Simulation summary

When La in place of Hf paired with a vacancy of O at the 180° domain wall on (010) in polar orthorhombic (Pca21) HfO2 (with the tetragonal pattern kept and the polar layers in register, charge +1, defect at (0, 0, 0) and (-0.25, -0.25, 0.25) of the non-polar parent's cell, 3-fold O site, one defect per 53 Å² of wall) is calculated with LDA on r2SCAN+rVV10 geometries (remark: not checked against measurements; the defect's form is only metastable; uncorrected for its images' field, which can attract the wall), the abs(E$_{domain}$ 1 − E$_{domain}$ 2) of the defect is 0.440 eV. When an Al atom (bonded to 5 O at 1.82 to 1.97 Å; 2.6 Å from the defect's centre; 1.9 Å into the amorphous Al2O3 from the interface) at interstitial H (charge +1; 1.1 Å into the amorphous Al2O3 from the interface) in a stack of a-Al$_2$O$_3$-coated a-InGaZn$_4$O$_7$ is calculated with r2SCAN ΔSCF on HSE06 geometries (remark: atoms' shifts narrowly missed their lab check; one small model of the interface; the frozen core made Al's shifts 12% off in test molecules), the Al 2p BE shift (reference: mean peak position inside the amorphous Al$_2$O$_3$, defect absent) is 0.83 eV. We ran DD-PBE0 on a peroxo defect of charge +2 arising from hole self-trapping in noncrystalline In-Ga oxide (In:Ga molar ratio 1:1) (within a few Å of a VBM O site, initial bond lengths: O–Ga 1.82 and 1.88 Å, O–In 2.26 Å) (remark: a learned potential made the glass; not checked against measurements, and a related check on crystals missed; a single hole may be bound too weakly; one site in one model) and found that its effective U of the defect is -0.53 eV. When a vacancy on an inner site of S in free-standing monolayer TiS3 is calculated with rev-vdW-DF2 (remark: a shallow level, mostly set by the cell's size; depends on the cell's size; the same atoms are lower as another defect; such values missed their lab check), the trap level E$_t$ − E$_v$ (+1/0) is 0.06 eV, the trap depth E$_c$ − E$_t$ (+1/0) is 0.24 eV and the Fermi-level position of the +1/0 charge-state transition, with the vacuum level as zero is -5.52 eV. We ran r²SCAN on Ni$_{\mathrm{Si}}$ in Si$_2$ON$_2$ (space group Cmc2$_1$) and found that its unpaired-spin count for q = -1 is 3, its unpaired-spin count for q = -2 is 2, its unpaired-spin count for q = -3 is 1, its m$_{loc}$(Ni), q = -1, PAW-sphere projection is 1.88 μB, its m$_{loc}$(Ni), q = -2, PAW-sphere projection is 1.59 μB and its m$_{loc}$(Ni), q = -3, PAW-sphere projection is 1.01 μB. When gaseous HfCl3I (name: trichloroiodohafnium) is calculated with ωB97M-V//ωB97X-D3(BJ), the energy change of the cation on relaxation from the neutral geometry is -0.41 eV and the anion relaxation energy (E$_{relaxed}$ − E$_{neutral}$ geometry) is -0.53 eV. We ran HSE on an O vacancy with added H near the interface of amorphous HfO2 on amorphous In2O3 (1.3 Å into the amorphous In2O3 from interface 1) (remark: one site in one model; a nearby site is lower; a lower state of another sort isn't counted; a lower structure may be missing; the passivant doesn't stay bonded at the defect; its depth differs with its charge; not checked against measurements) and found that its binding energy E$_b$ referenced to an isolated H atom, positive for a bound state, for the Fermi level at the valence band maximum of amorphous In$_2$O$_3$ is 5.35 eV, its E$_{bind}$ of H (isolated-atom reference, positive = stable against loss of the atom), E$_F$ at mid-gap of amorphous In$_2$O$_3$ is 4.33 eV and its dissociation energy for release of a free H atom, E$_F$ = E$_{CBM}$ of a-In$_2$O$_3$ is 3.31 eV. When anatase TiO$_2$ (001) (bulk I41/amd, free-standing slab, 6 cation layers) (3 adsorbed HF per face in a 2×2 cell (57 Å²)) is calculated with LDA on r2SCAN+rVV10 geometries (remark: not checked against measurements; sensitive to the arrangement of H), the unsigned vacuum potential jump ΔV$_{vac}$ between opposite faces is 0.00 eV. We ran optB88-vdW//r2SCAN+rVV10 on the reaction O-H* + HfCpCl3 → O-Hf(C5H5)Cl2* + HCl (HfCpCl3 = trichloro(cyclopentadienyl)hafnium) on β-Si3N4(0001) with 6.0 OH and 6.0 NH per nm² (1.50 nm² cell) (remark: not checked against measurements; the slab has a lower form) and found that its net reaction energy with reactants and products at infinite separation is -0.38 eV. When Mo impurity in Rh (space group Fm$\bar{3}$m) is calculated with r²SCAN (remark: this method missed its lab check on differences between solutes; this route is in doubt), the Q$_{vac}$ (equilibrium, from the most stable site) is 3.94 eV. When an In atom (bonded to 5 O at 2.08 to 2.29 Å) in amorphous In-Ga-O with In:Ga = 3:1 (quenched, defect-free, sample ID 1) is calculated with LAK on r2SCAN geometries (remark: such values missed their lab check, which had only other elements; a learned potential made the glass), the ¹¹⁵In quadrupolar coupling constant C_Q is -138 MHz. When a Zn atom (neighbours O at 1.93, 1.93, 1.94 and 2.05 Å; H at 1.69 Å; nearest metal Zn at 2.74 Å; 1.69 Å from the defect) at interstitial H (charge 0; as H on metal; nearest metals Zn at 1.7 Å, In at 2.1 Å, Zn at 2.6 Å, In at 2.8 Å and In at 3.0 Å) in amorphous oxide with a metal composition of In:Ga:Zn = 2:1:1 is calculated with HSE06 on r2SCAN geometries (remark: a learned potential made the glass; the structure isn't a minimum in HSE06; the isotropic part lacks core polarization; this form is never the stable one in HSE06), the isotropic HFCC of ⁶⁷Zn is -48.4 MHz, the principal value of A(⁶⁷Zn) with the smallest magnitude is -30.2 MHz, the principal ⁶⁷Zn HFCC (middle in magnitude) is -45.9 MHz and the largest-magnitude principal component of the zinc-67 hyperfine interaction is -69.1 MHz. We ran r²SCAN on brittle cleavage along a (111) sheet of Ti solutes occupying Al lattice sites in Al (space group Fm$\bar{3}$m) (3.63 Ti atoms/nm² (1 per 4 primitive surface cells), charge-neutral supercell, cleaved between atomic layers 2.30 Å apart, Ti on the relaxed cleavage surface) and found that its net Bader charge of titanium is 0.90 e, its closest Ti-Al contact is 2.727 Å and its height of titanium relative to the outermost substrate atom is -0.25 Å. When the aqueous cleavage of the B-O bond of [B(OH)F2-OSiH3]⁻ (a cluster model of borosilicate glass) by HF2⁻ (3 further explicit waters, etchant at 1 mol/L, dissociative path) is calculated with ωB97M-V/SMD//B3LYP-D4 (remark: this method missed its lab check; in ωB97M-V/SMD it lies below a neighboring minimum, so is no barrier from that side; continuum solvation is poor at so high a charge), the Gibbs energy of the first transition state relative to the separated reactants (B-O breaks and H transfer, 25 °C) is 84.8 kJ/mol. When v$_{\mathrm{O}}$ in rutile SnO$_2$ (most favourable atomic arrangement for each defect charge) is calculated with HSE (remark: the supercell may bias an open shell's anisotropy; not checked against measurements), the change in defect formation energy at -1.5% volumetric strain under hydrostatic deformation, charge state +1, Fermi level at the VBM is 25 meV, the change in defect formation energy at +1.5% volumetric strain under hydrostatic deformation, charge state +1, Fermi level at the VBM is -42 meV, the ΔE$_{form}$ (+2% biaxial strain, (001) plane, q = +1, E$_F$ at VBM) is -87 meV, the formation energy change ΔE$_{form}$ at the VBM for defect charge +1 (uniaxial stress ∥ [100], -1% strain) is -1 meV and the formation energy change ΔE$_{form}$ at the VBM for defect charge +1 (uniaxial stress ∥ [100], +1% strain) is -8 meV. We ran HSE06 on r2SCAN geometries on an H atom (neighbours Ga at 1.66 Å (which has 3 O), In at 1.98 Å (3 O); nearest O at 2.77 and 2.80 Å) at an O vacancy holding one H (charge 0; as H on metal; the missing O was bonded to 2 In and 1 Ga; nearest metals Ga at 1.8 Å, In at 2.0 Å, In at 3.0 Å, Zn at 3.1 Å and In at 3.8 Å) in amorphous InGaZnO4 of low density (4.75 g/cm³) (remark: a learned potential made the glass; this form is never the stable one in HSE06) and found that its s-projected atomic spin population (PAW sphere) is 0.001 electrons. We ran r²SCAN on Al at the Σ13 (431)[$\bar{1}$11] STGB in bcc Mo (solute coverage of one atom per 1.01 nm²) (remark: not checked against measurements) and found that its solute segregation energy at the fracture surface, lowest-energy site of both surfaces, relative to a substitutional site in bulk Mo (negative means attraction to the surface) is -0.97 eV. We ran LDA on r2SCAN+rVV10 geometries on a free-standing wurtzite (P6_3mc) AlN(0001) slab with 6 cation layers (2×2 slab, Cl⁻ on the positive side and H⁺ on the negative side, each at a coverage of 4 per 33 Å²) (remark: not checked against measurements; unsure, as the film's gap is nearly or fully closed in r2SCAN+rVV10; includes the effect of the field from its faces' net charge) and found that its slab energy in excess of the bulk crystal and free HCl at 0 K, divided by the total area of both surfaces is 0.186 J m⁻², its ΔE vs. bulk WZ (P63mc) + free HCl at 0 K is 32.2 meV per cation and its E(products) − E(reactants) per pair of charges put on the faces when the bare slab takes up HCl is -3.666 eV. When an unsupported 0.84-nm-thick nanosheet with (001) faces, made of NiSi (space group Pnma) (12 atomic layers, Si termination top and bottom, bulk-truncated d$_{12}$(Si–Ni) = 0.59 Å, ordered N adatoms (5.9 nm⁻²) on the top face only, 300 K, I ∥ [010]) is calculated with r²SCAN (remark: not checked against measurements; for the clean film: a slightly lower magnetic state may exist), the ballistic conductance normalised by that of the bare film for the same transport direction is 1.06. When the P21/c monoclinic phase of HfO$_2$ with Mg dopants at 6.25% of cation sites and charge-neutralizing O vacancies at 3.12% of sites (relaxed lattice parameters and positions (zero stress), one Hf$_{30}$Mg$_2$O$_{62}$ SQS, no configurational averaging) is calculated with HSE06 on r2SCAN+rVV10 geometries (remark: not checked against measurements), the E − E_Pca2_1 is -70.7 meV per formula unit. When gaseous SiI3N(C(CH3)(NCH(CH3)2))(CH(CH3)2) (10 Pa partial pressure, N$_2$ buffer gas at 100 Pa) is calculated with unimolecular rate theory on PBE0-D3(BJ) (remark: the same calculation in ωB97M-V missed its lab check on main-group rates; faster routes may be missing), the log10 of an upper bound on the total one-step unimolecular decomposition rate in s⁻¹ at 100 °C is -14.9, the log10 of an upper bound on the total one-step unimolecular decomposition rate in s⁻¹ at 200 °C is -8.9, the log10 of an upper bound on the total one-step unimolecular decomposition rate in s⁻¹ at 300 °C is -4.8, the log10 of an upper bound on the total one-step unimolecular decomposition rate in s⁻¹ at 400 °C is -1.8 and the temperature where the upper bound to the summed rate of one-step unimolecular decomposition pathways equals 0.01 s⁻¹ is 395 °C. We ran PBE0-D3(BJ)/SMD//B3LYP-D4 with no outer waters and a literature proton hydration energy on [YF$_2$(H$_2$O)$_6$]⁺ = [YF$_2$(OH)(H$_2$O)$_4$] + H$_2$O + H⁺ (aqueous) (remark: the same calculation in ωB97M-V/SMD missed its lab check; the method's mean absolute error on like measurements is 4.1 log units) and found that its −log K$_a$ at 25 °C is 11.6. When interstitial H near the interface of nitrided SiO2 on 4H-SiC(11-20) (1.5 Å into the 4H-SiC from interface 2, bonded to 1 N at charge +1, bonded to 2 Si at charge -1) is calculated with r²SCAN (remark: one site in one model; its depth differs with its charge; the same calculation in HSE06 missed its lab check), the effective correlation energy U (negative for negative-U behavior), charge state 0 is 0.39 eV. When an In atom (bonded to 6 O; to 5 O without the defect; 3.94 Å from the defect) at an O vacancy (charge +2; the missing O was bonded to 2 In and 1 Zn; nearest metals In at 1.9 Å, Zn at 2.0 Å, In at 2.2 Å, In at 3.0 Å and In at 3.2 Å) in amorphous In-Zn-O with In:Zn = 5:1 is calculated with LAK on r2SCAN geometries (remark: such values missed their lab check, which had only other elements; a learned potential made the glass; the structure isn't a minimum in HSE06), the ¹¹⁵In quadrupolar coupling constant C_Q is 192 MHz. We ran r²SCAN on a Zn atom (bonded to 4 O; 3.13 Å from the defect) at interstitial H (charge -1; as H on metal; nearest metals Ga at 1.6 Å, Ga at 2.2 Å, Ga at 3.0 Å, Zn at 3.1 Å and Zn at 3.3 Å) in amorphous Ga-Zn oxide (Ga:Zn = 1:1) (remark: not checked against measurements; a learned potential made the glass; usually not the lowest form at this charge; without the cell's charged background, about 0.2 eV higher per unit of positive charge; with the core hole its sign may differ) and found that its initial-state Zn 1s core-level shift (CLS) from the mean Zn binding energy in the defect-free film is 0.04 eV and its Zn 1s binding energy shift in the initial-state approximation, relative to the same atom without the defect is -0.05 eV. We ran B2GP-PLYP-D3(BJ)//ωB97X-D3(BJ) on dissociative ionization of gaseous MoOCl into MoO + Cl⁺ + 2 e⁻ by electron impact (remark: not checked against measurements) and found that its thermochemical reaction threshold ΔE(0 K) is 17.68 eV. When a C atom (in C7H6O; bonded to H and 2 C; one of 5 alike) of reacted benzaldehyde (inserted into a surface Si-O bond) on dried non-crystalline SiO$_2$ with strained, surface-exposed Si and free OH at an areal density of 1.4 nm⁻² (0.69 nm⁻² coverage) is calculated with r2SCAN ΔSCF on r2SCAN+rVV10 geometries (remark: not checked against measurements; one small patch, and a learned potential made the glass; the surface is metastable, as it has a lower form; other products may be lower), the core-level C 1s binding-energy shift (relative to C bonded to H and 2 C in gaseous benzaldehyde, 1.39 and 1.39 Å from its heavy neighbours) is -1.00 eV, the initial-state part of the C 1s shift (relative to C bonded to H and 2 C in gaseous benzaldehyde, 1.39 and 1.39 Å from its heavy neighbours) is -0.46 eV and the final-state (screening) part of the C 1s shift (relative to C bonded to H and 2 C in gaseous benzaldehyde, 1.39 and 1.39 Å from its heavy neighbours) is -0.54 eV. When a Cl atom (bonded to Hf of the surface) of the adsorbed product of the step SiMe3Cl → SiMe3* + Cl* on clean monoclinic HfO$_2$($\bar{1}$11) surface (0.76 nm⁻² coverage) is calculated with r2SCAN ΔSCF on r2SCAN+rVV10 geometries (remark: its lab check passed, but had no case like this; the product may have lower forms), the binding energy E$_b$ of the chlorine 2p3/2 level with respect to the vacuum level of the surface without adsorbates (calibrated to one measured line) is 202.73 eV. When the Co/Si-terminated CoSi$_2$(110) slab with B substituted for one of its top-layer Si atoms is calculated with RPBE on rescaled rev-vdW-DF2 geometries (remark: the same calculation in rev-vdW-DF2 missed its lab check on pure metals), the E$_{subst}$ for B replacing Si, with μ(B) = E(BH$_3$, gas) − (3/2)E(H$_2$, gas) and μ(Si) = E(solid Si) per atom is 0.29 eV and the energy change on moving the impurity to this site from an equivalent site 3.8 Å below the surface is -0.23 eV. When F$_{\mathrm{As}}$ in AlAs is calculated with r2SCAN with HSE06 band edges, the trap level E$_t$ − E$_v$ (+2/0) is 0.86 eV and the trap depth E$_c$ − E$_t$ (+2/0) is 1.23 eV. When the gas-phase dissociative electron attachment e⁻ + InMe3(OH2) → InMe2(OH2) + CH3⁻ is calculated with CCSD(T)//ωB97X-D3(BJ) (remark: not checked against measurements), the thermochemical reaction threshold ΔE(0 K) is 2.77 eV. We ran r2SCAN+rVV10 on the reaction butanal → C4H7O* + H* (by C-H scission) on bare W(110) (1.13 nm² cell) (remark: not checked against measurements) and found that its reaction energy from the separated reactants to the adsorbed products, with the surface annealed is -3.08 eV.